transition-state theory on optB88-vdW//r2SCAN+rVV10 gives the reaction MoO2Cl2 → MoO2Cl2* (between the inhibitors) at a full inhibitor layer of 2,2,6,6-tetramethyl-3,5-heptanedione (enol) (bound by Hthd → C11H19O2* + ½ H2; 1.7 per nm²) on clean TiN(100) (1.78 nm² cell, gas at 10 Pa) (remark: not checked against measurements; from a constrained structure, not a true saddle; its electronic state is in doubt; the adsorbed precursor is ionized, so this holds only at about one per cell; the top may be a constrained point on the way into the layer; with estimated vibrations) a log10(net TOF / s⁻¹) at 250 °C, without competing reactions of 4.2, a log10(net TOF / s⁻¹) at 400 °C, without competing reactions of 4.2 and a log10(net TOF / s⁻¹) at 550 °C, without competing reactions of 4.1.
ωB97M-V//r2SCAN+rVV10 gives the reaction O-[C6H15Si]* + Hf(NMe2)4 → O-Hf(NMe2)3* + [C6H15Si]NMe2 (Hf(NMe2)4 = tetrakis(dimethylamido)hafnium) at a full inhibitor layer of butyl(dimethylamino)dimethylsilane (bound by SiMe2(nBu)(NMe2) + H* → SiC6H15* + C2H7N; 2.5 per nm²), less one molecule per cell, on a-HfO$_{2}$ slab with 6.7 surface OH per nm² (1.19 nm² cell) (remark: not checked against measurements; one patch of a glass that a learned potential made; other bonds change too) a ΔE$_{r}$ for forming the adsorbed products from the non-interacting reactants of -0.33 eV and a net reaction energy with reactants and products at infinite separation of -1.00 eV.
transition-state theory on optB88-vdW//r2SCAN+rVV10 predicts that the reaction Hf(NMe2)4 → C8H23HfN4* + H* (by C-H scission; Hf(NMe2)4 = tetrakis(dimethylamido)hafnium) at a full inhibitor layer of FC6H4NH2 (bound by FC6H4NH2 → C6H5NF* + ½ H2; 2.7 per nm²) on clean W(110) (1.48 nm² cell, gas at 10 Pa) (remark: not checked against measurements; other bonds change too; with estimated vibrations) has a lg(k/s⁻¹) for the reaction starting from the adsorbed state, 250 °C of 13.0 and a lg of the reactive collision probability at the surface at 250 °C of 0.0.
r2SCAN+rVV10 predicts that the reaction Mo(CO)2(NO)* + H2 → MoH(CO)2(NO)* + H* (with that H on an atom that held the fragment) on amorphous SiO2 with 4.1 OH per nm², carrying the product of O-H* + Mo(MeCp)(CO)2(NO) → O-Mo(CO)2(NO)* + MeCpH (1.45 nm² cell) (remark: not checked against measurements; one patch of a glass that a learned potential made; the slab has a lower form) has an E$_{a}$ from the adsorbed state of 0.98 eV, a ΔE$_{TS}$ (vs. separated reactants) of 0.67 eV and a ΔE$_{r}$ for forming the adsorbed products from the non-interacting reactants of 0.55 eV.
optB88-vdW//r2SCAN+rVV10 gives the reaction Ru(tmm)(CO)3 → Ru(tmm)(CO)2* + CO* (Ru(tmm)(CO)3 = tricarbonyl(trimethylenemethane)ruthenium) at a full inhibitor layer of pinacolborane (bound by HBpin → BC6H12O2* + ½ H2; 2.5 per nm²), less one molecule per cell, on clean Ru(0001) (1.57 nm² cell) (remark: not checked against measurements; from a constrained structure, not a true saddle) a ΔE$_{TS}$ (vs. separated reactants) of -3.40 eV, an E$_{a}$ from the adsorbed state of -0.07 eV and a TS energy on the inhibited surface relative to that on the uninhibited surface, each at its best site of -0.25 eV.